DFT results

crystal, space group, method, result
Ca2CeH8, #71, r²SCAN, electron mass (along a) 11 m_e; electron mass (along b) 36 m_e
BaZnCm2O5, I4/mcm, r²SCAN, electron mass (in the ab plane) 1.0 m_e; electron mass (along c) 3.8 m_e
CsCaCo2Cl8, #2, r2SCAN+U+rVV10, electron mass (at 2° from [1−11]) 11 m_e; electron mass (at 23° from [11−1]) 42 m_e
TlPb2InF8, P2/m, r²SCAN, electron mass (at 24° from the normal to the bc plane) 0.64 m_e; electron mass (at 10° from [10−1]) 1.1 m_e; electron mass (along b) 1.6 m_e
Ba2SnP2, #14, r2SCAN+rVV10, electron mass (along b) 0.40 m_e; electron mass (along c) 0.59 m_e; electron mass (normal to the bc plane) 5.8 m_e
AlVO3, #62, r2SCAN+U, electron mass (along b) 1.4 m_e; electron mass (along a) 2.6 m_e; electron mass (along c) 9.1 m_e
Na2HgAuBr6, #1, r2SCAN+rVV10, electron mass (at 11° from [011]) 3.0 m_e; electron mass (at 8° from [01−1]) 10 m_e
Na2PaCl6, #136, r2SCAN+rVV10, electron mass (in the ab plane) 21 m_e